## AsSc<sub>3</sub>Se<sub>2</sub> (Immm, No. 71)
DFT-r2SCAN results
modulus of rigidity: 53 GPa
elastic modulus (E): 132 GPa

## (1 -1 0)-oriented O<sub>6</sub>SSi<sub>3</sub> surface (P1, No. 1)
DFT-r2SCAN results
remark: may be polar
specific surface energy: 1.2 J/m²

## (1 1 1)-oriented Ga<sub>13</sub>In<sub>2</sub>Ni<sub>12</sub>Ti surface (F-43m, No. 216)
DFT-r2SCAN results
remark: on the Ni side of (111), next to Ni
dissociative chemisorption energy of CH<sub>4</sub> with fragments on neighbouring sites at the r²SCAN level: 1.20 eV

## Cu<sub>7</sub>IrPd<sub>6</sub>Pt<sub>18</sub> (R32, No. 155)
DFT-r2SCAN results
cell volume per atom: 14 Å^3/atom

## AlMg<sub>4</sub>SbTe<sub>4</sub> (I-4, No. 82)
DFT-HSE06 results
calculated direct gap E<sub>g</sub>^dir: 2.55 eV
calculated band gap with SOC: 2.34 eV

## (1 0 0)-oriented BLaS<sub>3</sub> surface (Pna2<sub>1</sub>, No. 33)
DFT-r2SCAN results
ionization potential (IP): 5.9 eV

## N<sub>4</sub>Si<sub>2</sub>Ti (P-3m1, No. 164)
DFT-HSE06 results
net spin moment: 0.0 μB per atom

## Fe35Ga2Al7Si26 (R-3)
DFT-r2SCAN results
heat of formation: -0.3 eV atom⁻¹

## InN<sub>3</sub>SnZn (Pnnm, No. 58), Cu<sub>i</sub> defect
DFT-r2SCAN results
ΔV<sub>rel</sub>(Cu_i): 13.6 Å3
change in the cell's net magnetic moment due to a single copper interstitial: 0.00 μB

## Zr3C2O2 (R-3m)
DFT-r2SCAN results
bulk modulus: 224 GPa

## LiN<sub>3</sub>Ti<sub>2</sub> (Cmcm, No. 63)
DFT-HSE06 results
net spin moment: 0.0 μB per atom

## Lu<sub>2</sub>Te<sub>3</sub> (C2/m, No. 12)
DFT-HSE06 results
calculated band gap: 1.4 eV

## GeTa52Se27 (I4)
r2SCAN+D4 results
heat of formation: -0.5 eV atom⁻¹

## Co<sub>5</sub>Nb (P4/mmm, No. 123), H<sub>i</sub> defect
DFT-r2SCAN results
E<sub>bind</sub> (single H interstitial): 0.08 eV
ΔV<sub>rel</sub>(H_i): 0.3 Å3
change in the cell's net magnetic moment due to a single hydrogen interstitial: -0.81 μB
net magnetic moment reduction caused by one added H atom: 0.81 μB

## PrNiSn₃ (Cmmm, #65)
DFT-r2SCAN results
remark: 4f moments left out
net spin moment: 0.0 μB per atom

## Ti2FeCo3GaGe (P3m1)
DFT-r2SCAN results
bulk modulus: 154 GPa

## CaSi<sub>8</sub>Te<sub>24</sub>Y<sub>7</sub> (P312, No. 149)
r2SCAN+rVV10 results
modulus of rigidity: 12 GPa
elastic modulus (E): 31 GPa

## CuMg<sub>9</sub>O<sub>10</sub> (C2/m, No. 12)
r2SCAN+U results
calculated density: 3.94 g cm⁻³
energy relative to the most stable decomposition products: 21 meV atom⁻¹

## SrLaNiCu₂ (010) surface (#63), non-spin-polarized
DFT-r2SCAN results
work function: 2.5 eV

## Ag<sub>15</sub>CuNbO<sub>48</sub>Ta<sub>15</sub> (R3, No. 146)
r2SCANh results
calculated band gap: 1.9 eV

## dolomite-type B<sub>2</sub>CaO<sub>6</sub>Sn
DFT-r2SCAN results
bulk modulus: 129 GPa

## KNa3Ni8Co4O16 (Cmmm), (012) surface
RPBE results
RPBE-calculated hydrogen adsorption energy ΔE_H*: -0.50 eV

## Ca<sub>2</sub>O<sub>8</sub>Se<sub>3</sub> (P-1, No. 2)
DFT-r2SCAN results
net spin moment: 0.0 μB per atom

## (0 0 1)-oriented OsP<sub>4</sub>Si<sub>2</sub> surface (P1, No. 1)
DFT-r2SCAN results
specific surface energy: 1.4 J/m²

## Ac4O5Te (P-3m1)
DFT-r2SCAN results
net spin moment: 0.0 μB per atom

## (1 0 0)-oriented ordered Mg<sub>0.5</sub>Cd<sub>0.5</sub>Se<sub>0.375</sub>S<sub>0.625</sub> surface (P-4m2, No. 115)
DFT-r2SCAN results
remark: perhaps lowered by a distortion
specific surface energy: 0.5 J/m²

## Rb3Bi7O9Se3 (P63)
DFT-r2SCAN results
bulk modulus: 20 GPa

## Bi<sub>8</sub>Co<sub>7</sub>Zr<sub>8</sub> (Pm, No. 6)
DFT-r2SCAN results
cell volume per atom: 20 Å^3/atom

## CsHKPZn (Cmc2<sub>1</sub>, No. 36)
DFT-r2SCAN results
heat of formation: -0.4 eV atom⁻¹

## Zn3Ga4Al3Ge3N13 (C2221)
DFT-HSE06 results
calculated band gap: 3.5 eV

## O<sub>20</sub>PbSi<sub>9</sub> (I-4, No. 82), V<sub>O</sub> (q = 0) defect
DFT-r2SCAN results
vacancy-induced change in total magnetic moment: 0.00 μB

## (1 1 3)-oriented Ga<sub>2</sub>NiSc<sub>2</sub> surface (Amm2, No. 38), without spin polarization
DFT-r2SCAN results
specific surface energy: 1.4 J/m²